Calculations on TaLi3O4 in P2/c (absolute temperature 300 K) with DFT-r2SCAN yield a frequency below which heat is carried (50%) of 59 cm-1 and a frequency below which heat is carried (90%) of 302 cm-1.

Calculations on holes in the valence band of kieserite (MgSO4·H2O) with HSE06+SOC (remark: The holes are so heavy that they may hop rather than move in bands, which the calculation assumes) yield a Seebeck coefficient at 900 K (doping 1e+18 per cm³) of 862 μV/K, a Seebeck coefficient at 900 K (doping 1e+19 per cm³) of 664 μV/K, a Seebeck coefficient at 900 K (doping 1e+20 per cm³) of 466 μV/K and a Seebeck coefficient at 900 K (doping 1e+21 per cm³) of 270 μV/K.

With r2SCAN+rVV10, we obtain for Au2Se in P4/nmm a rms displacement along one axis at 0 K (Au) of 0.040 Å and a rms displacement along one axis at 0 K (Se) of 0.044 Å.

With DFT-r2SCAN, we obtain for SnGa2SrO6 in R-3 a rms displacement along one axis at 298 K (Sr) of 0.092 Å, a rms displacement along one axis at 298 K (Ga) of 0.069 Å, a rms displacement along one axis at 298 K (Sn) of 0.065 Å and a rms displacement along one axis at 298 K (O) of 0.076 Å.

Calculations on holes in the valence band of ScCuCaSe3 in P21/m with r2SCAN+SOC (remark: The undoped crystal's own electrons and holes change the coefficient by 10 μV/K or more up to 10¹⁸ per cm³ at 600 K and up to 10¹⁹ at 900 K, and the second set's often at heavier doping and lower temperature too. Those values, of which some even have their sign reversed, hang on the gap, and on giving electrons and holes the same relaxation time. r2SCAN usually makes a gap too narrow. HSE06 gives these bands a gap of 1.21 eV) yield a Seebeck coefficient at 600 K (doping 1e+18 per cm³) of 352 μV/K, a Seebeck coefficient at 600 K (doping 1e+19 per cm³) of 438 μV/K, a Seebeck coefficient at 600 K (doping 1e+20 per cm³) of 246 μV/K and a Seebeck coefficient at 600 K (doping 1e+21 per cm³) of 52 μV/K.

With DFT-r2SCAN, we obtain for URbO3Cl in P21/m an energy above hull of 0.0 meV/atom, a cohesive energy of 5.60 eV/atom, a density of 5.30 g/cm³ and a formation energy with spin-orbit coupling of -2.948 eV/atom.

With r2SCAN+SOC, we obtain for Sb3AsTe6 in P21/m (remark: The undoped crystal's own electrons and holes change the coefficient by 10 μV/K or more up to 10¹⁹ per cm³ at 300 K, up to 10²⁰ at 600 K and up to 10²⁰ at 900 K, and the second set's often at heavier doping and lower temperature too. Those values, of which some even have their sign reversed, hang on the gap, and on giving electrons and holes the same relaxation time. r2SCAN usually makes a gap too narrow. HSE06 gives these bands a gap of 0.28 eV) a undoped conductivity over relaxation time (300 K) of 0.25 ×10¹⁸ per Ω m s, a undoped conductivity over relaxation time (600 K) of 1.8 ×10¹⁸ per Ω m s and a undoped conductivity over relaxation time (900 K) of 3.9 ×10¹⁸ per Ω m s.

With DFT-r2SCAN, we obtain for MnCa6N5 in P63/mcm (absolute temperature 300 K) a cubic forces at classical thermal displacements percent of harmonic of 16, a four phonon percent of heat carrying phonons scattering of 9 and a tunnelling percent of conductivity of 9.

With DFT-r2SCAN, we obtain for ScKRb2F6 in I4/m an electron Frohlich coupling of 5.52 and a mean longitudinal polar phonon of 33 meV.

With HSE06+SOC, we obtain for conduction-band electrons in ZnCaOSe in P63mc a highest power factor over relaxation time (300 K) of 1.9 ×10¹⁰ W/(m K² s), a highest power factor over relaxation time (600 K) of 5.3 ×10¹⁰ W/(m K² s) and a highest power factor over relaxation time (900 K) of 9.5 ×10¹⁰ W/(m K² s).

Calculations on Fe3Ba2O8 in P-1 with r2SCAN+U yield a mean phonon frequency (Ba) of 100 cm-1, a mean phonon frequency (Fe) of 290 cm-1 and a mean phonon frequency (O) of 402 cm-1.

With r2SCAN+U, we obtain for MnCuO3F in Imma a volume of 9.6 Å³/atom.